{"compound": "bare TiN(100) versus amorphous Si3N4 with 4.3 NH2 and 4.3 NH per nm²", "system": "initial uptake of SiH2I2 after the inhibitor butanethiol (100 Pa; a layer with a one-molecule gap in each cell wherever it stays), precursor at 10 Pa", "method": "transition-state theory on r2SCAN+rVV10 (no better than guessing on published processes)", "remark": "this method missed its lab check on sticking probabilities; first steps on ideal surfaces, not a film's selectivity; one patch of a glass that a learned potential made; the limits are for a further step that takes 1 s or no time; the slab has a lower form; this approach missed its lab check on selectivity; uptake on TiN(100) is rough", "lower bound on log₁₀(r_TiN(100)/r_Si3N4) at 250 °C": -10.3, "lower bound on log₁₀(r_TiN(100)/r_Si3N4) at 400 °C": -10.5, "lower bound on log₁₀(r_TiN(100)/r_Si3N4) at 550 °C": -10.5, "upper limit of lg(R_TiN(100)/R_Si3N4) at T = 250 °C": -4.8, "upper limit of lg(R_TiN(100)/R_Si3N4) at T = 400 °C": -3.5, "upper limit of lg(R_TiN(100)/R_Si3N4) at T = 550 °C": -2.6}